{"formula": "triclinic Na2AgCaF6", "sg": "No. 1", "xc": "r2SCAN shifted to the HSE06 gap", "refractive index extrapolated to infinite wavelength": 1.48, "ion-clamped dielectric constant": 2.18, "index of refraction at 589 nm": 1.50, "Δn(λ → ∞)": 0.103, "birefringence (λ = 589 nm)": 0.122, "V-number": 27}
{"formula": "Cm4O3Br4", "sg": "Pmm2", "xc": "r2SCAN+rVV10 shifted to the HSE06 gap", "refractive index extrapolated to infinite wavelength": 2.38, "ion-clamped dielectric constant": 5.69, "index of refraction at 589 nm": 2.85, "Δn(λ → ∞)": 0.194, "birefringence (λ = 589 nm)": 0.512, "direct-transition absorption onset at α = 1 × 10⁴ cm⁻¹ [eV]": 1.75}
{"formula": "cubic Cs2TlLuF6", "sg": "No. 225", "xc": "r2SCAN shifted to the HSE06 gap with spin–orbit coupling", "refractive index extrapolated to infinite wavelength": 1.59, "ion-clamped dielectric constant": 2.54, "index of refraction at 589 nm": 1.61, "V-number": 44, "direct-transition absorption onset at α = 1 × 10⁴ cm⁻¹ [eV]": 5.74, "calculated absorption edge offset above E_g [eV]": 0.10}
{"formula": "trigonal ordered Rb1.5K1.5Bi", "sg": "No. 156", "xc": "r2SCAN+rVV10 shifted to the HSE06 gap", "refractive index extrapolated to infinite wavelength": 2.88, "ion-clamped dielectric constant": 8.27, "index of refraction at 589 nm": 2.41, "Δn(λ → ∞)": 0.280, "birefringence (λ = 589 nm)": 0.186, "direct-transition absorption onset at α = 1 × 10⁴ cm⁻¹ [eV]": 0.53}
{"formula": "monoclinic C6H18I6N2Pb", "sg": "No. 14", "xc": "r2SCAN+rVV10 shifted to the HSE06 gap", "refractive index extrapolated to infinite wavelength": 2.00, "ion-clamped dielectric constant": 4.00, "index of refraction at 589 nm": 2.12, "Δn(λ → ∞)": 0.127, "birefringence (λ = 589 nm)": 0.135, "V-number": 9.8}
{"formula": "rhombohedral HgAsP", "sg": "No. 160", "xc": "r2SCAN+rVV10 shifted to the HSE06 gap", "refractive index extrapolated to infinite wavelength": 3.69, "ion-clamped dielectric constant": 13.6, "index of refraction at 589 nm": 4.64, "Δn(λ → ∞)": 0.411, "birefringence (λ = 589 nm)": 0.205, "direct-transition absorption onset at α = 1 × 10⁴ cm⁻¹ [eV]": 1.57}
{"formula": "NASICON-type KZP", "measured": "refractive index = 1.682 (kosnarite, single crystal, at 589 nm, along c)", "xc": "r2SCAN shifted to the HSE06 gap", "refractive index extrapolated to infinite wavelength": 1.65, "ion-clamped dielectric constant": 2.72, "index of refraction at 589 nm": 1.67, "Δn(λ → ∞)": 0.019, "birefringence (λ = 589 nm)": 0.020, "V-number": 49}
{"formula": "monoclinic Ag2HgSiSe3S", "sg": "No. 8", "xc": "r2SCAN+rVV10 shifted to the HSE06 gap", "refractive index extrapolated to infinite wavelength": 2.76, "ion-clamped dielectric constant": 7.62, "index of refraction at 589 nm": 3.10, "Δn(λ → ∞)": 0.191, "birefringence (λ = 589 nm)": 0.310, "direct-transition absorption onset at α = 1 × 10⁴ cm⁻¹ [eV]": 1.36}
{"formula": "BiCdInCl6", "sg": "P-31c", "xc": "r2SCAN shifted to the HSE06 gap with spin–orbit coupling", "refractive index extrapolated to infinite wavelength": 2.04, "ion-clamped dielectric constant": 4.17, "index of refraction at 589 nm": 2.19, "Δn(λ → ∞)": 0.009, "birefringence (λ = 589 nm)": 0.003, "direct-transition absorption onset at α = 1 × 10⁴ cm⁻¹ [eV]": 2.56}
{"formula": "Rb2NaRhCl6", "sg": "P-3m1", "xc": "r2SCAN+rVV10 shifted to the HSE06 gap", "refractive index extrapolated to infinite wavelength": 1.77, "ion-clamped dielectric constant": 3.14, "index of refraction at 589 nm": 1.81, "Δn(λ → ∞)": 0.009, "birefringence (λ = 589 nm)": 0.012, "V-number": 24}
{"formula": "triclinic C10H8Cl2CoN2", "sg": "No. 2", "xc": "r2SCAN+rVV10 shifted to the HSE06 gap", "refractive index extrapolated to infinite wavelength": 1.83, "ion-clamped dielectric constant": 3.36, "index of refraction at 589 nm": 1.89, "Δn(λ → ∞)": 0.379, "birefringence (λ = 589 nm)": 0.425, "V-number": 20}
{"formula": "tetragonal Li5Pt2H9", "sg": "No. 140", "xc": "r2SCAN shifted to the HSE06 gap", "refractive index extrapolated to infinite wavelength": 2.25, "ion-clamped dielectric constant": 5.06, "index of refraction at 589 nm": 2.40, "Δn(λ → ∞)": 0.141, "birefringence (λ = 589 nm)": 0.218, "direct-transition absorption onset at α = 1 × 10⁴ cm⁻¹ [eV]": 3.25}
{"formula": "Mg3ReH7", "sg": "P63/mmc", "xc": "r2SCAN shifted to the HSE06 gap", "refractive index extrapolated to infinite wavelength": 2.16, "ion-clamped dielectric constant": 4.65, "index of refraction at 589 nm": 2.23, "Δn(λ → ∞)": 0.034, "birefringence (λ = 589 nm)": 0.048, "V-number": 21}
{"formula": "rhombohedral Na3Ag3MnCl8", "sg": "No. 166", "xc": "r2SCAN+U shifted to the HSE06 gap", "refractive index extrapolated to infinite wavelength": 1.76, "ion-clamped dielectric constant": 3.11, "index of refraction at 589 nm": 1.79, "Δn(λ → ∞)": 0.019, "birefringence (λ = 589 nm)": 0.021, "V-number": 40}
{"formula": "triclinic V6O5F19", "sg": "No. 1", "xc": "r2SCAN+U+rVV10 shifted to the HSE06 gap", "refractive index extrapolated to infinite wavelength": 1.82, "ion-clamped dielectric constant": 3.29, "index of refraction at 589 nm": 1.86, "Δn(λ → ∞)": 0.180, "birefringence (λ = 589 nm)": 0.195, "V-number": 27}
{"formula": "monoclinic Al(OH)2I·2H2O", "sg": "No. 15", "xc": "r2SCAN+rVV10 shifted to the HSE06 gap", "refractive index extrapolated to infinite wavelength": 1.66, "ion-clamped dielectric constant": 2.74, "index of refraction at 589 nm": 1.68, "Δn(λ → ∞)": 0.058, "birefringence (λ = 589 nm)": 0.061, "V-number": 37}
{"formula": "triclinic Cd(H2PO3)2·H2O", "sg": "No. 2", "xc": "r2SCAN+rVV10 shifted to the HSE06 gap", "refractive index extrapolated to infinite wavelength": 1.60, "ion-clamped dielectric constant": 2.56, "index of refraction at 589 nm": 1.61, "Δn(λ → ∞)": 0.060, "birefringence (λ = 589 nm)": 0.060, "V-number": 69}
{"formula": "orthorhombic Fr2NiSe2", "sg": "No. 71", "xc": "r2SCAN+rVV10 shifted to the HSE06 gap", "refractive index extrapolated to infinite wavelength": 2.35, "ion-clamped dielectric constant": 5.52, "index of refraction at 589 nm": 2.55, "Δn(λ → ∞)": 0.483, "birefringence (λ = 589 nm)": 0.696, "direct-transition absorption onset at α = 1 × 10⁴ cm⁻¹ [eV]": 2.56}
{"formula": "monoclinic ZnSbF5", "sg": "No. 15", "xc": "r2SCAN shifted to the HSE06 gap", "refractive index extrapolated to infinite wavelength": 1.61, "ion-clamped dielectric constant": 2.61, "index of refraction at 589 nm": 1.64, "Δn(λ → ∞)": 0.065, "birefringence (λ = 589 nm)": 0.069, "V-number": 40}
{"formula": "cubic ZnIr2Te4", "sg": "No. 227", "xc": "r2SCAN+rVV10 shifted to the HSE06 gap", "refractive index extrapolated to infinite wavelength": 3.65, "ion-clamped dielectric constant": 13.3, "index of refraction at 589 nm": 4.47, "direct-transition absorption onset at α = 1 × 10⁴ cm⁻¹ [eV]": 1.43, "calculated absorption edge offset above E_g [eV]": 0.39, "direct-transition absorption onset at α = 10 × 10⁴ cm⁻¹ [eV]": 1.91}
{"formula": "Li2MnIrO6", "sg": "C2", "xc": "r2SCAN+U shifted to the HSE06 gap", "refractive index extrapolated to infinite wavelength": 2.53, "ion-clamped dielectric constant": 6.38, "index of refraction at 589 nm": 2.94, "Δn(λ → ∞)": 0.286, "birefringence (λ = 589 nm)": 0.231, "direct-transition absorption onset at α = 1 × 10⁴ cm⁻¹ [eV]": 1.97}
{"formula": "Ca3Ga2Sb4", "sg": "C2/c", "xc": "r2SCAN+rVV10 shifted to the HSE06 gap", "refractive index extrapolated to infinite wavelength": 3.54, "ion-clamped dielectric constant": 12.6, "index of refraction at 589 nm": 4.65, "Δn(λ → ∞)": 0.285, "birefringence (λ = 589 nm)": 1.127, "direct-transition absorption onset at α = 1 × 10⁴ cm⁻¹ [eV]": 1.28}
{"formula": "KTlNbCl6", "sg": "P-31c", "xc": "r2SCAN+rVV10 shifted to the HSE06 gap", "refractive index extrapolated to infinite wavelength": 1.93, "ion-clamped dielectric constant": 3.72, "index of refraction at 589 nm": 1.76, "Δn(λ → ∞)": 0.141, "birefringence (λ = 589 nm)": 0.141, "direct-transition absorption onset at α = 1 × 10⁴ cm⁻¹ [eV]": 1.57}
{"formula": "monoclinic C3H4N4", "sg": "No. 14", "xc": "r2SCAN+rVV10 shifted to the HSE06 gap", "refractive index extrapolated to infinite wavelength": 1.80, "ion-clamped dielectric constant": 3.23, "index of refraction at 589 nm": 1.85, "Δn(λ → ∞)": 0.320, "birefringence (λ = 589 nm)": 0.344, "V-number": 19}